Calculations on hexafluorobutadiene adsorbed on AlN(0001), with NH2 on three in four of the top Al atoms and NH3 on the rest (coverage 1.00 per nm², reacted: split into C4HF5 (with H from the surface, on N) and F (unbound), 1 C-F bond opened) with RPBE-D3//r²SCAN+rVV10 (remark: not checked against measurements; the slab has an unscreened polarization field; other products may be lower) yield an adsorption energy with surface reaction, referenced to the gas-phase molecule (exothermic negative) of -2.12 eV.

Calculations on a C atom (in C5H5Mg; bonded to H, 2 C and Mg; one of 5 alike) of the adsorbed product of the step O-H* + MgCp2 → O-Mg(C5H5)* + CpH on hydroxylated α-Al₂O₃(0001) termination with 15.3 μ-OH/nm² (surface concentration Γ = 0.73 nm⁻²) with r²SCAN+rVV10 (remark: the product may have lower forms) yield a r(C-H) of 1.08 Å, a length of the C–C bond of 1.41 Å, a r(C-Mg) of 2.45 Å and a vertical offset Δz from the highest non-H atom of the pre-adsorption surface of 3.2 Å.

Calculations on the etch step (*O)3Si(CH3) + HF(g) → (*O)3SiF + CH4(g) (HF replacing CH3) on amorphous SiO2 with 4.1 Si-CH3 per nm² (bonded neighbors of one Si in the initial state: O (1.62 Å), O (1.64 Å), O (1.67 Å), C (1.85 Å), lateral cell area 1.45 nm²) with ωB97M-V//r²SCAN+rVV10 (remark: not checked against measurements; one patch of a glass that a learned potential made; one site of one small amorphous model) yield an adsorption energy of the reactant in the initial state, negative when bound of -0.40 eV.

With rev-vdW-DF2, we obtain for an ordered monolayer of the thiol C6H6S (R-SH → RS* + H*, R = phenyl, H* on a surface anion) on unmodified Cu₂O (111) surface (3.23 × 10¹⁴ molecules/cm², 1 per cell) (remark: this kind of calculation missed its lab check; a non-stoichiometric surface may be more stable; includes a rearrangement of the surface) a height of the monolayer's topmost atom above that of the uncoated surface, excluding hydrogen atoms of 4.1 Å.

Calculations on the gas-phase dissociation GaCpMe2 → GaCpMe + CH3 with B2GP-PLYP-D3(BJ)//ωB97X-D3(BJ) (remark: not checked against measurements) yield a bond dissociation energy (BDE) at 0 K of 3.11 eV.

With LAK on r²SCAN geometries, we obtain for an In atom (bonded to 5 O; to 6 O without the defect; 2.46 Å from the defect) at interstitial H (charge -1; as H on metal; nearest metals In at 1.9 Å, In at 2.2 Å, In at 2.5 Å, In at 3.4 Å and In at 3.6 Å) in amorphous 10:1:1 indium-gallium-zinc oxide (remark: such values missed their lab check, which had only other elements; a learned potential made the glass; usually not the lowest form at this charge; includes a lasting rearrangement of the glass) an indium-115 quadrupolar coupling C_Q of -118 MHz.

With HSE06 ΔSCF on r²SCAN geometries, we obtain for C on S's site next to a vacancy of S in 2H-MoS2 in P63/mmc (2H polytype, at the measured lattice, charge 0, atom: C with 3 Mo at 1.96 Å, part of the defect) (remark: such values missed their lab check) a ΔE_B(C 1s) relative to C_S (q = -2) of 1.86 eV.

Calculations on SiH₄ adsorbed on the clean NiSi(010) surface, indexed in the Pnma setting with b shortest (non-dissociative adsorption, θ = 0.89 nm⁻²) with vdW-DF2 (remark: not checked against measurements; the thin slab distorts; the surface is metastable, as it has a lower form; at best metastable, as a reacted form is lower in r2SCAN+rVV10) yield a ΔE_ads (negative means binding) of 0.09 eV.

With r²SCAN+rVV10//rev-vdW-DF2, we obtain for adsorbed Al(CH₃) on Al/Rh-terminated RhAl(110) (remark: the same calculation in rev-vdW-DF2 missed its lab check) a formation energy E_f with respect to solid aluminum and gaseous CH₄ and H₂ of -1.01 eV.

Calculations on an additional H atom in a-Ti₃₅Al₁₅N₅₀ (in one cell, at the highest saddle of the easiest endless path, with nearby atoms Ti 1.73, Ti 1.84, N 2.23 Å away) with r2SCAN meta-GGA (remark: a learned potential made the glass) yield a Bader charge on H of -0.64 e, an estimated partial volume per H atom of 3.4 Å^3, a change in the cell's magnetic moment on adding H of 0.21 μB and a max. displacement u_max of the host atoms (reached by N) of 1.41 Å.

Calculations on Si-Cl hydrolysis (aq., HF-assisted, SiH₂(SiH₃)-Cl cluster for post-halogen-etch Si) (plus 3 explicit H2O, etchant conc. 1 M, proceeding associatively) with ωB97M-V/SMD//B3LYP-D4 (remark: this method missed its lab check) yield a free energy of the pre-reaction complex with respect to the isolated reactants at 25 °C of 27.5 kJ/mol, a ΔG of the adduct intermediate with respect to the separate reactants at 25 °C of 21.6 kJ/mol, a ΔG(TS2, Si–Cl cleavage + H transfer) vs. separated reactants at 25 °C of 31.2 kJ/mol and a product-complex free energy at 25 °C, referenced to the free reactants of 13.2 kJ/mol.

Calculations on a nearest-neighbor Hᵢ–W(Hf) pair in monoclinic HfO₂ (charge -1, C1 symmetry, local vibrational mode: the 2nd highest of 2, a bend or wag of H across its bond to W) with HSE06 at r²SCAN's lattice yield an ω_harm of 1232 1/cm.

With B2GP-PLYP-D3(BJ)//ωB97X-D3(BJ), we obtain for ReO₃Br → ReO₃ + Br (gas phase) (remark: not checked against measurements) a bond dissociation energy (BDE) at 0 K of 3.83 eV.

With HSE06 ΔSCF on r²SCAN+rVV10 geometries, we obtain for the hydrogen-passivated Ge(110) surface with one H per outermost Ge atom (remark: a 3p hole stands in for the 3d one) a Ge 3d5/2 core-electron binding energy (CEBE) in the slab interior at ~4 Å depth, referred to vacuum and anchored to one measured line of 33.73 eV.

Calculations on hydrolytic Si–N scission mediated by aqueous H₃PO₄ in a Si(NHSiH₃)(OH)₂-NHSiH₃ cluster representing silicon nitride (plus 3 explicit H2O, etchant conc. 1 M, proceeding associatively) with r²SCAN-D4/SMD//B3LYP-D4 (remark: this method missed its lab check; the change with temperature is unreliable; ωB97M-V's Si-N barriers are far below those from measured etch rates) yield a log10 k (Eyring, per bond, k in s⁻¹, 80 °C, 1 M etchant) of 4.2 and a log10 k (Eyring, per bond, k in s⁻¹, 160 °C, 1 M etchant) of 3.7.

Calculations on conversion of the ring species cyclo[C(CHCH₂)CH(O)CHCHCHCH]* to cyclo[C(CHCH)CH(O)CHCHCHCH]* with release of H* onto Ru(10-15) with rev-vdW-DF2 yield a C-H bond length in the transition state (breaking bond) of 1.69 Å, an abs(ν_imag) at the TS, rigid slab of 788 1/cm, a net QTAIM charge on the adsorbate in the transition state of -1.21 e and a zero-point energy contribution to the forward activation barrier of -0.22 eV.

With r2SCAN meta-GGA, we obtain for Sn-doped wurtzite ZnO with Sn on 4.17% of cation sites and charge-compensating vacancies on 4.17% of cation sites (zero stress, one Zn₄₄Sn₂O₄₈ special quasirandom structure (SQS), single-domain) (remark: not checked against measurements) a 33 component of the piezoelectric stress tensor e of 1.81 C/m2, a 31 component of the piezoelectric stress tensor e of -0.47 C/m2, a 15 component of the piezoelectric stress tensor e of -0.43 C/m2 and an effective piezoelectric stress coefficient e31,f of a clamped film of -1.52 C/m2.

Calculations on Ta(In) in bixbyite In₂O₃ (In site (6 × O, 2.13–2.23 Å), q = +2) with r2SCAN meta-GGA (remark: such values missed their lab check) yield an initial-state contribution to the O 1s XPS binding-energy shift from the pristine crystal, averaged over 4 atoms 2.0 Å from the defect centre of 1.21 eV, an initial-state contribution to the O 1s XPS binding-energy shift from the pristine crystal, averaged over 2 atoms 2.1 Å from the defect centre of 0.99 eV and an initial-state contribution to the O 1s XPS binding-energy shift from the pristine crystal, averaged over 2 atoms 3.8 Å from the defect centre of 0.75 eV.

With ωB97M-V//ωB97X-D3(BJ), we obtain for the gas-phase dissociation CF3CH2CHF2⁺ → CF3CH2⁺ (rearranged) + CHF2 (parent molecule: 1,1,1,3,3-pentafluoropropane) (remark: not checked against measurements; the ion is at best metastable) an E_diss at 0 K of 0.97 eV.

With RPBE, we obtain for diffusion of the pair of substitutional Al and a vacancy on Ti sites along the Σ13 (510)[001] symmetric tilt grain boundary in rock-salt TiN (remark: not checked against measurements) a ΔE_m ([001]) of 3.11 eV, a ΔE_m ([1-50]) of 3.43 eV, a migration barrier along the easiest direction, referenced to bulk of -0.37 eV and a migration barrier in the easiest direction minus the bulk's, plus the segregation energy of -0.93 eV.

Calculations on Wᵢ in 4H-SiC (M_tot = 0 μ_B at q = +2, M_tot = 1 μ_B at q = +1) with HSE06 hybrid DFT (remark: such values missed their lab check) yield a photoluminescence linewidth at 0 K for recombination of a conduction-band electron with the defect in charge state +2 of 0.29 eV and a spectral width of the emission at T = 0 K (h⁺ capture, initial q = +1) of 0.29 eV.

With r2SCAN meta-GGA, we obtain for an O atom (bonded to 3 In and 1 Ga; 2.81 Å from the defect) at an O vacancy holding one H (charge -1; as H on metal; the missing O was bonded to 2 In and 2 Zn; nearest metals Zn at 1.5 Å, In at 2.1 Å, In at 2.2 Å, Zn at 2.4 Å and In at 3.4 Å) in amorphous In-Ga-Zn oxide (In:Ga:Zn = 2:1:1) (remark: not checked against measurements; a learned potential made the glass; it may ionize in a larger cell; metals trap two of the electrons, and in HSE06 such forms are almost never as stable as charge +1; without the cell's charged background, about 0.2 eV higher per unit of positive charge; with the core hole its sign may differ) an initial-state contribution to the O 1s binding energy shift from the average over O atoms in the defect-free film of 0.44 eV and an initial-state O 1s core-level binding energy shift relative to the same atom in the defect-free structure of 0.01 eV.

With transition-state theory on optB88-vdW//r²SCAN+rVV10 (no better than guessing on published processes), we obtain for the initial uptake of tricarbonyl(trimethylenemethane)ruthenium after the inhibitor butanethiol (100 Pa; a layer with a one-molecule gap in each cell wherever it stays) on Cu2O(100) with 5.6 bridging OH per nm² (a model of copper's native oxide) versus amorphous SiO2 with 4.1 OH per nm² (precursor at 10 Pa) (remark: r2SCAN+rVV10 missed its lab check on sticking probabilities; first steps on ideal surfaces, not a film's selectivity; one patch of a glass that a learned potential made; the reference surface relaxed to a lower form; the slab has a lower form; this approach missed its lab check on selectivity; uptake on oxidised Cu may be too low) a base-10 logarithm of the oxidized-Cu-to-SiO₂ uptake rate ratio at 150 °C of -41.0.

With r²SCAN+rVV10, we obtain for anatase TiO₂:Ca,Ta (1 Ca and 2 Ta at Ti sites, 16-formula-unit cell) (minimum-energy configuration among those examined, symmetry P1, at zero applied stress, ideal anatase axes ordered a ≤ b) (remark: this method missed its lab check; the cell is polar, so this may be a frozen ferroelectric's response) an ω_soft (E ∥ a) of 149 1/cm, an ω_soft (E ∥ b) of 212 1/cm, a soft-mode frequency (E ∥ c) of 307 1/cm, a soft-mode dielectric strength normalised to the sum over all polar phonons (E ∥ a) of 0.12, a soft-mode dielectric strength normalised to the sum over all polar phonons (E ∥ b) of 0.16 and a fraction of the c-axis ionic permittivity due to the soft mode of 0.19.

With B3LYP-D4/C-PCM with no outer waters, we obtain for [GaF₆]³⁻(aq) (singlet state, octahedral geometry) a harmonic frequency of the highest-energy normal mode of 467 1/cm.

Calculations on a free-standing 0.9 nm thick (010) film of PtSi (platinum silicide) in Pnma, #62 (5-layer slab at 300 K, current in the [001] direction) with r2SCAN meta-GGA (remark: not checked against measurements) yield a G_ball/W (ΔE_F = -0.2 eV) of 3.29 G₀/nm, a G_ball/W (ΔE_F = -0.1 eV) of 3.19 G₀/nm, a G_ball/W (ΔE_F = +0.1 eV) of 3.01 G₀/nm and a G_ball/W (ΔE_F = +0.2 eV) of 3.82 G₀/nm.

With r²SCAN+rVV10, we obtain for a surface O atom (bonded to Ga, and to Zn of the adsorbate; 0.7 Å above the adsorbate-free surface's top heavy atom) beside the adsorbed product of the step O-H* + O-ZnEt* → (O)2Zn* + C2H6 (earlier: ZnEt2 binds at O-H and loses Et as C2H6) on amorphous InGaZnO₄ with 6.9 OH groups/nm² (surface concentration Γ = 0.86 nm⁻²) (remark: one small patch, and a learned potential made the glass; the surface is metastable, as it has a lower form; the product may have lower forms) a r(O-Ga) of 1.81 Å and an O–Zn(ads) bond length of 1.80 Å.

With r2SCAN meta-GGA, we obtain for an In atom (neighbours O at 2.12, 2.14, 2.15 and 2.31 Å; nearest metal Ga at 3.00 Å; 2.0 Å from the defect) with the most spin in its sphere at an O vacancy (charge +1; the missing O was bonded to 1 In and 3 Ga; nearest metals In at 2.0 Å, Ga at 2.1 Å, Ga at 2.2 Å, Ga at 2.4 Å and Ga at 3.1 Å) in amorphous In-Ga oxide (In:Ga = 1:2) (remark: not checked against measurements; a learned potential made the glass; this method's Ga and In couplings were 30 to 70% too small in two measured radicals; the isotropic part lacks core polarization; this form is never the stable one in HSE06) an A_iso(¹¹⁵In) of 4864 MHz, an A_min(¹¹⁵In) (hyperfine principal value of smallest magnitude) of 4800 MHz, a principal value of A(¹¹⁵In) with the second-largest magnitude of 4801 MHz and a largest-magnitude principal value of the ¹¹⁵In hyperfine tensor of 4991 MHz.

Calculations on the reaction Ta(N(CH3)2)2(NH)* → Ta(N(CH3)2)(NH)* + N(CH3)2* on N-terminated ε-TaN(10-11) with optB88-vdW//rev-vdW-DF2 (remark: the same calculation in rev-vdW-DF2 missed its lab check) yield a barrier height from the adsorbed reactant to the transition state of 1.11 eV.

With ωB97M-V/SMD//B3LYP-D4, we obtain for the aqueous cleavage of the Zr-N bond of ZrF3-NHZr(OH)3 (a cluster model of the oxidised surface of a nitride of Zr) by HF2⁻ (3 further explicit waters, etchant at 1 mol/L, a path on which the metal first binds the new group) (remark: this method missed its lab check; includes the metal's uptake of water; the metal may hold too few waters; forms with a further bridge, which can be much lower, were left out) an electronic energy of the pre-reaction complex with respect to the separated reactants of -236.5 kJ/mol, an E_el(TS1, Zr-F formation) − E_el(separated reactants) of -214.2 kJ/mol, an electronic energy of the first intermediate (bond intact, new non-water ligand on the metal) relative to the separated reactants of -297.0 kJ/mol, an electronic energy of TS2 (Zr–F bond formation) relative to separated reactants of -249.5 kJ/mol, an E_el(INT2) − E_el(separated reactants) with the bond intact and a new non-H2O ligand on the metal of -340.1 kJ/mol and a relative electronic energy of TS3 (Zr-N scission, separated reactants set to zero) of -248.6 kJ/mol.

Calculations on SiH₂I₂ on Si-terminated hexagonal MoSi₂(10-11) with RPBE//rev-vdW-DF2 (remark: the same calculation in rev-vdW-DF2 missed its lab check) yield a binding energy to the surface (negative if bound) of 0.24 eV and an energy of formation from HI(g), SiH₄(g) and H₂(g) of -0.99 eV.

Calculations on B on Si's site in C54 TiSi2 in Fddd with RPBE (remark: not checked against measurements) yield a lowest principal value of the force dipole tensor (positive when it dilates the crystal) of -7.2 eV, an intermediate eigenvalue of the elastic dipole tensor (positive for lattice expansion) of -4.6 eV and a P_1 (elastic dipole principal values ordered P_1 ≥ P_2 ≥ P_3, positive for dilatation of the crystal) of -4.2 eV.